Simulation summary

With AFQMC on cohesion (with the RPA's size correction), we obtain for CsInO2 in R-3m a cohesive energy by AFQMC of 3.88 eV per atom and a share of the cohesive energy that comes from correlation of 52 %.
With AFQMC on cohesion (with the RPA's size correction), we obtain for NaAl(SeO<sub>4</sub>)<sub>2</sub> in No. 12 a cohesive energy by AFQMC of 4.16 eV per atom and a share of the cohesive energy that comes from correlation of 51 %.
With AFQMC on cohesion (with the RPA's size correction), we obtain for In2Ti2O7 in C2/m a cohesive energy by AFQMC of 5.64 eV per atom and a share of the cohesive energy that comes from correlation of 42 %.
With AFQMC on cohesion (with the RPA's size correction), we obtain for PON in I212121 a cohesive energy by AFQMC of 4.94 eV per atom and a share of the cohesive energy that comes from correlation of 46 %.
Calculations on Cs<sub>2</sub>HgS in No. 225 with AFQMC on cohesion (with the RPA's size correction) yield a cohesive energy by AFQMC of 2.11 eV per atom and a share of the cohesive energy that comes from correlation of 55 %.
With AFQMC on cohesion (with the RPA's size correction), we obtain for MgWN<sub>2</sub> in No. 160 a cohesive energy by AFQMC of 6.12 eV per atom and a share of the cohesive energy that comes from correlation of 57 %.
With AFQMC on cohesion (with the RPA's size correction), we obtain for lead aluminate in No. 40 a cohesive energy by AFQMC of 5.80 eV per atom and a share of the cohesive energy that comes from correlation of 33 %.
With AFQMC on cohesion (with the RPA's size correction), we obtain for strontium zirconate in No. 148 a cohesive energy by AFQMC of 6.77 eV per atom and a share of the cohesive energy that comes from correlation of 32 %.
With AFQMC on cohesion (with the RPA's size correction), we obtain for LiBe2AlO4 in R-3m a cohesive energy by AFQMC of 5.90 eV per atom and a share of the cohesive energy that comes from correlation of 27 %.
When GeO2 (P42/mnm) is measured, the cohesive energy is 340.9 kcal/mol (rutile). With AFQMC on cohesion (with the RPA's size correction), we obtain for argutite (germanium dioxide) a cohesive energy by AFQMC of 5.07 eV per atom and a share of the cohesive energy that comes from correlation of 44 %.
Calculations on cadmium cyanamide in No. 166 with AFQMC on cohesion (with the RPA's size correction) yield a cohesive energy by AFQMC of 4.52 eV per atom and a share of the cohesive energy that comes from correlation of 44 %.
With AFQMC on cohesion (with the RPA's size correction), we obtain for Mg<sub>2</sub>TiNbO<sub>5</sub>N in No. 1 a cohesive energy by AFQMC of 6.09 eV per atom and a share of the cohesive energy that comes from correlation of 41 %.